First-principles data

When the 3C polytype of SiC (F-43m) with thallium substituting for 6.25% of the silicon at a dopant density of 3.0×10²¹ cm⁻³ (periodically repeated neutral impurity with -43m point symmetry, at the pure host's r2SCAN lattice constants) is calculated with r²SCAN (remark: not checked against measurements; the moment in the relaxation may come from a coarse k-mesh), the total magnetic moment per dopant is 0.29 μB.
When Si (Fd-3m) with Mn on 3.12% of the Si sites (1.5×10²¹ cm⁻³) (periodic array of neutral dopants, at the undoped r2SCAN lattice, no spin-orbit coupling) is calculated with r²SCAN (remark: not checked against measurements; its carriers are neither clearly free nor bound), the total magnetic moment per dopant is 3 μB, the spin magnetic moment at the Mn site is 3.50 μB and the magnetic moment μNN on the neighbors of Mn is -0.33 μB.